First-principles data

crystal & symmetry & theory & result \\
\hline
Hf₂Pd₉In & P4/mmm, tetragonal & r2SCAN & imaginary dielectric function ε2 (interband only) at 0.5 eV 23; imaginary dielectric function ε2 (interband only) at 0.75 eV 20; imaginary dielectric function ε2 (interband only) at 1 eV 15; imaginary dielectric function ε2 (interband only) at 1.25 eV 16; imaginary dielectric function ε2 (interband only) at 1.5 eV 23; imaginary dielectric function ε2 (interband only) at 2 eV 36 \\
TiMn₄Al₃ & P4/mmm, tetragonal & r2SCAN & imaginary dielectric function ε2 (interband only) at 3 eV 13; imaginary dielectric function ε2 (interband only) at 5 eV 7.2 \\
LaPt₂Ge & Pnma, orthorhombic & r2SCAN & imaginary dielectric function ε2 (interband only) at 0.5 eV 38; imaginary dielectric function ε2 (interband only) at 0.75 eV 28; imaginary dielectric function ε2 (interband only) at 1 eV 28; imaginary dielectric function ε2 (interband only) at 1.25 eV 29; imaginary dielectric function ε2 (interband only) at 1.5 eV 24; imaginary dielectric function ε2 (interband only) at 2 eV 25 \\
Ti₃Sn & Pm-3n, cubic & r2SCAN & imaginary dielectric function ε2 (interband only) at 0.5 eV 50; imaginary dielectric function ε2 (interband only) at 0.75 eV 42; imaginary dielectric function ε2 (interband only) at 1 eV 36; imaginary dielectric function ε2 (interband only) at 1.25 eV 28; imaginary dielectric function ε2 (interband only) at 1.5 eV 28; imaginary dielectric function ε2 (interband only) at 2 eV 21 \\
Ta2FePd & P4/mmm & r2SCAN & imaginary dielectric function ε2 (interband only) at 3 eV 16; imaginary dielectric function ε2 (interband only) at 5 eV 12 \\
CrNbN & P4/nmm & r2SCAN & imaginary dielectric function ε2 (interband only) at 0.5 eV 34; imaginary dielectric function ε2 (interband only) at 0.75 eV 25; imaginary dielectric function ε2 (interband only) at 1 eV 16; imaginary dielectric function ε2 (interband only) at 1.25 eV 16; imaginary dielectric function ε2 (interband only) at 1.5 eV 14; imaginary dielectric function ε2 (interband only) at 2 eV 18 \\
SrZnSi & P6₃/mmc, hexagonal & r2SCAN & imaginary dielectric function ε2 (interband only) at 3 eV 8.0; imaginary dielectric function ε2 (interband only) at 5 eV 6.4 \\
LiScPdAl & F-43m & r2SCAN & imaginary dielectric function ε2 (interband only) at 0.5 eV 17; imaginary dielectric function ε2 (interband only) at 0.75 eV 4.2; imaginary dielectric function ε2 (interband only) at 1 eV 2.5; imaginary dielectric function ε2 (interband only) at 1.25 eV 2.1; imaginary dielectric function ε2 (interband only) at 1.5 eV 5.3; imaginary dielectric function ε2 (interband only) at 2 eV 20 \\
Ca₃Sc₂ZrAs₆ & C2/m, monoclinic & r2SCAN & imaginary dielectric function ε2 (interband only) at 3 eV 5.5; imaginary dielectric function ε2 (interband only) at 5 eV 9.7 \\
LaPt₃AuB & P6/mmm, hexagonal & r2SCAN & imaginary dielectric function ε2 (interband only) at 0.5 eV 39; imaginary dielectric function ε2 (interband only) at 0.75 eV 30; imaginary dielectric function ε2 (interband only) at 1 eV 44; imaginary dielectric function ε2 (interband only) at 1.25 eV 33; imaginary dielectric function ε2 (interband only) at 1.5 eV 22; imaginary dielectric function ε2 (interband only) at 2 eV 18 \\
YPd₅Ga₂ & Immm, orthorhombic & r2SCAN & imaginary dielectric function ε2 (interband only) at 0.5 eV 37; imaginary dielectric function ε2 (interband only) at 0.75 eV 40; imaginary dielectric function ε2 (interband only) at 1 eV 35; imaginary dielectric function ε2 (interband only) at 1.25 eV 28; imaginary dielectric function ε2 (interband only) at 1.5 eV 29; imaginary dielectric function ε2 (interband only) at 2 eV 22 \\
La₃ScZn₄ & P4/mmm, tetragonal & r2SCAN & imaginary dielectric function ε2 (interband only) at 3 eV 8.4; imaginary dielectric function ε2 (interband only) at 5 eV 6.6 \\
HfNb₂Mo₂ & Cmcm, orthorhombic & r2SCAN & imaginary dielectric function ε2 (interband only) at 0.5 eV 106; imaginary dielectric function ε2 (interband only) at 0.75 eV 52; imaginary dielectric function ε2 (interband only) at 1 eV 37; imaginary dielectric function ε2 (interband only) at 1.25 eV 27; imaginary dielectric function ε2 (interband only) at 1.5 eV 21; imaginary dielectric function ε2 (interband only) at 2 eV 24 \\
Co₂Pd & I4/mmm, tetragonal & r2SCAN & imaginary dielectric function ε2 (interband only) at 0.5 eV 50; imaginary dielectric function ε2 (interband only) at 0.75 eV 54; imaginary dielectric function ε2 (interband only) at 1 eV 43; imaginary dielectric function ε2 (interband only) at 1.25 eV 37; imaginary dielectric function ε2 (interband only) at 1.5 eV 36; imaginary dielectric function ε2 (interband only) at 2 eV 23 \\
NbMnSi & P4/nmm, tetragonal & r2SCAN & imaginary dielectric function ε2 (interband only) at 0.5 eV 49; imaginary dielectric function ε2 (interband only) at 0.75 eV 46; imaginary dielectric function ε2 (interband only) at 1 eV 41; imaginary dielectric function ε2 (interband only) at 1.25 eV 30; imaginary dielectric function ε2 (interband only) at 1.5 eV 26; imaginary dielectric function ε2 (interband only) at 2 eV 23 \\
HfNb5Mo4 & P4/mmm & r2SCAN & imaginary dielectric function ε2 (interband only) at 3 eV 19; imaginary dielectric function ε2 (interband only) at 5 eV 20 \\
CaLaAu₂ & Amm2, orthorhombic & r2SCAN & imaginary dielectric function ε2 (interband only) at 0.5 eV 69; imaginary dielectric function ε2 (interband only) at 0.75 eV 60; imaginary dielectric function ε2 (interband only) at 1 eV 38; imaginary dielectric function ε2 (interband only) at 1.25 eV 20; imaginary dielectric function ε2 (interband only) at 1.5 eV 14; imaginary dielectric function ε2 (interband only) at 2 eV 7.8 \\
FeNiP₆ & C2/m, monoclinic & r2SCAN & imaginary dielectric function ε2 (interband only) at 0.5 eV 3.7; imaginary dielectric function ε2 (interband only) at 0.75 eV 2.3; imaginary dielectric function ε2 (interband only) at 1 eV 2.9; imaginary dielectric function ε2 (interband only) at 1.25 eV 5.9; imaginary dielectric function ε2 (interband only) at 1.5 eV 8.2; imaginary dielectric function ε2 (interband only) at 2 eV 16 \\
LaPtAuGa₂ & P4/nmm, tetragonal & r2SCAN & imaginary dielectric function ε2 (interband only) at 0.5 eV 99; imaginary dielectric function ε2 (interband only) at 0.75 eV 64; imaginary dielectric function ε2 (interband only) at 1 eV 36; imaginary dielectric function ε2 (interband only) at 1.25 eV 24; imaginary dielectric function ε2 (interband only) at 1.5 eV 17; imaginary dielectric function ε2 (interband only) at 2 eV 17 \\
Ca₂Pd₃ & Immm, orthorhombic & r2SCAN & imaginary dielectric function ε2 (interband only) at 0.5 eV 59; imaginary dielectric function ε2 (interband only) at 0.75 eV 27; imaginary dielectric function ε2 (interband only) at 1 eV 20; imaginary dielectric function ε2 (interband only) at 1.25 eV 14; imaginary dielectric function ε2 (interband only) at 1.5 eV 13; imaginary dielectric function ε2 (interband only) at 2 eV 12 \\
W₃Mo₅ & Im-3m, cubic & r2SCAN & imaginary dielectric function ε2 (interband only) at 0.5 eV 56; imaginary dielectric function ε2 (interband only) at 0.75 eV 33; imaginary dielectric function ε2 (interband only) at 1 eV 26; imaginary dielectric function ε2 (interband only) at 1.25 eV 21; imaginary dielectric function ε2 (interband only) at 1.5 eV 22; imaginary dielectric function ε2 (interband only) at 2 eV 25 \\
CaNiH3 & Pm-3m & r2SCAN & imaginary dielectric function ε2 (interband only) at 3 eV 4.9; imaginary dielectric function ε2 (interband only) at 5 eV 3.6 \\
L10 AgAu & P4/mmm, tetragonal & r2SCAN & imaginary dielectric function ε2 (interband only) at 3 eV 6.5; imaginary dielectric function ε2 (interband only) at 5 eV 4.6 \\
Zr₅In₃Se & P6₃/mcm, hexagonal & r2SCAN & imaginary dielectric function ε2 (interband only) at 3 eV 12; imaginary dielectric function ε2 (interband only) at 5 eV 9.8 \\
RhCuAl₂ & Cmme, orthorhombic & r2SCAN & imaginary dielectric function ε2 (interband only) at 0.5 eV 2.8; imaginary dielectric function ε2 (interband only) at 0.75 eV 6.4; imaginary dielectric function ε2 (interband only) at 1 eV 14; imaginary dielectric function ε2 (interband only) at 1.25 eV 21; imaginary dielectric function ε2 (interband only) at 1.5 eV 28; imaginary dielectric function ε2 (interband only) at 2 eV 29 \\
Sc₅IrAg₄ & P4/mmm, tetragonal & r2SCAN & imaginary dielectric function ε2 (interband only) at 3 eV 7.9; imaginary dielectric function ε2 (interband only) at 5 eV 6.9 \\
LiV2B6 & P6/mmm & r2SCAN & imaginary dielectric function ε2 (interband only) at 3 eV 10; imaginary dielectric function ε2 (interband only) at 5 eV 7.8 \\
Y₆Ge₂AsS₃ & C2/m, monoclinic & r2SCAN & imaginary dielectric function ε2 (interband only) at 0.5 eV 1.3; imaginary dielectric function ε2 (interband only) at 0.75 eV 2.5; imaginary dielectric function ε2 (interband only) at 1 eV 5.5; imaginary dielectric function ε2 (interband only) at 1.25 eV 8.1; imaginary dielectric function ε2 (interband only) at 1.5 eV 9.5; imaginary dielectric function ε2 (interband only) at 2 eV 8.7 \\
Sc₆Rh₅Al & Immm, orthorhombic & r2SCAN & imaginary dielectric function ε2 (interband only) at 0.5 eV 177; imaginary dielectric function ε2 (interband only) at 0.75 eV 75; imaginary dielectric function ε2 (interband only) at 1 eV 36; imaginary dielectric function ε2 (interband only) at 1.25 eV 21; imaginary dielectric function ε2 (interband only) at 1.5 eV 14; imaginary dielectric function ε2 (interband only) at 2 eV 8.4 \\
Sc₃Au & Immm, orthorhombic & r2SCAN & imaginary dielectric function ε2 (interband only) at 0.5 eV 53; imaginary dielectric function ε2 (interband only) at 0.75 eV 51; imaginary dielectric function ε2 (interband only) at 1 eV 35; imaginary dielectric function ε2 (interband only) at 1.25 eV 22; imaginary dielectric function ε2 (interband only) at 1.5 eV 18; imaginary dielectric function ε2 (interband only) at 2 eV 13 \\
ScAu₆Zn₆ & Immm, orthorhombic & r2SCAN & imaginary dielectric function ε2 (interband only) at 3 eV 12; imaginary dielectric function ε2 (interband only) at 5 eV 5.0 \\
Ba2RhAg & Amm2 & r2SCAN & imaginary dielectric function ε2 (interband only) at 0.5 eV 39; imaginary dielectric function ε2 (interband only) at 0.75 eV 35; imaginary dielectric function ε2 (interband only) at 1 eV 30; imaginary dielectric function ε2 (interband only) at 1.25 eV 20; imaginary dielectric function ε2 (interband only) at 1.5 eV 19; imaginary dielectric function ε2 (interband only) at 2 eV 15 \\